According to DFT-PBE, fluorite-type cobalt disilicide has a lowest optical phonon at the zone centre (negative if imaginary) of 325.2 cm⁻¹.
At the DFT-r2SCAN level, WS3 [Pm-3m] (+2.4% biaxial strain in the (111) plane, other dimensions held) (remark: doubtful) shows a lowest optical phonon at the zone centre (negative if imaginary) of -118.4 cm⁻¹.
At the MACE-MPA-0 (machine-learned potential) level, WMoN2 [P3m1] (+1.5% uniaxial strain along [0001]) shows a lowest optical phonon at the zone centre (negative if imaginary) of 83.52 cm⁻¹.
At the MACE-MPA-0+D3(BJ) (machine-learned potential) level, ordered PbZr<sub>0.5</sub>Ti<sub>0.5</sub>O<sub>3</sub> [Pmm2, no. 25] shows a lowest optical phonon at the zone centre (negative if imaginary) of 17.58 cm⁻¹.
According to DFT-PBEsol, BTaC<sub>2</sub> [P6<sub>3</sub>mc, no. 186] has a lowest optical phonon at the zone centre (negative if imaginary) of -85.18 cm⁻¹.
At the PET-OMAD-S (machine-learned potential) level, CaHfAu<sub>2</sub>Sn<sub>4</sub> [P4/mmm, no. 123] shows a lowest optical phonon at the zone centre (negative if imaginary) of 45.92 cm⁻¹.
According to DFT-PBE, RbVCl<sub>3</sub> [P6<sub>3</sub>/mmc, no. 194] (biaxial ε<sub>∥</sub> = +2.25%, (0001) plane) has a lowest optical phonon at the zone centre (negative if imaginary) of 12.64 cm⁻¹.
At the DFT-PBEsol level, an isolated sheet of SnSSe shows a lowest optical phonon at the zone centre (negative if imaginary) of 134.5 cm⁻¹.